[PBEsol] orthorhombic Ti2ZrHfN4 in #47: electronic density of states near the Fermi level (within about 0.2 eV) = 0.398 states/eV per atom
[PBEsol] orthorhombic CoFeTe2 in #44, +2.4% biaxial strain in the (001) plane, other dimensions held: electronic density of states near the Fermi level (within about 0.2 eV) = 0.985 states/eV per atom, spin polarization near the Fermi level = -10.24 %, highest spin magnetic moment among all atomic sites = 1.863 μB, strain energy = 15.12 meV atom⁻¹, direction-averaged in-plane stress σ_ip (positive for tension) = 5.361 GPa
[LDA] ZrTe2, sheet: electronic density of states near the Fermi level (within about 0.2 eV) = 0.313 states/eV per atom
[PBEsol] CaCu5-type Cu5Gd, +2% uniaxial strain along [11-20]: electronic density of states near the Fermi level (within about 0.2 eV) = 0.610 states/eV per atom, spin polarization near the Fermi level = 3.79 %, highest spin magnetic moment among all atomic sites = 6.824 μB, strain energy = 1.748 meV atom⁻¹, σ (uniaxial, tension positive) = 2.250 GPa